Computed values

1. orthorhombic Ti6CrSb2 (Amm2, no. 38), P = 6 GPa: r²SCAN-L (remark: doubtful: the average over energy may be far from the value at the Fermi level itself, and can even change the other way) density of states within about 0.2 eV of the Fermi level 1.051 states/eV per atom
2. trigonal RbTlZn2As2 (P-3m1, no. 164): DFT-HSE06 (remark: doubtful: it includes the strain energy of another functional's geometry) formation energy -0.33 eV/atom
3. tetragonal NbF4 (I4/mmm, no. 139): r²SCAN+rVV10 volume 12.9 Å³/atom
4. orthorhombic IrCo3Ni (Imm2, no. 44), +1% equibiaxial strain in (010): DFT-r2SCAN density of states within about 0.4 eV of the Fermi level 1.000 states/eV per atom, largest spin moment on one atom 2.015 μB, energy relative to the unstrained cell 1.109 meV/atom, mean in-plane stress, positive in tension 1.894 GPa